Calculated properties

- Ag3VTe4 (space group P-43m, #215): DFT (r2SCAN) highest Γ-point phonon frequency of the simulation cell 261.0 cm^-1, Poisson's ratio (Voigt–Reuss–Hill average) 0.317, longitudinal sound velocity v_l (polycrystalline) 2.371 km s⁻¹, polycrystalline transverse sound velocity 1.227 km s⁻¹, elastic Debye temperature θ_D 127.8 K
- LaZn2P2 (space group I4/mmm, #139): HSEsol lowest zone-centre optic mode frequency (negative when imaginary) 90.96 cm^-1
- Nb3In (space group P4/mmm, #123): optB88-vdW near-Fermi-level density of states (DOS, window half-width ≈ 0.2 eV) 0.668 states/eV per atom
- LaPdP (space group P-6m2, #187): DFT (r2SCAN) ρ_calc 7.222 g/cm³, average nearest-neighbour interatomic distance 2.701 angstrom, lattice parameter along the a axis 4.262 angstrom, c 4.038 angstrom, average distance from the Pd site to its 3 nearest neighbors 2.461 angstrom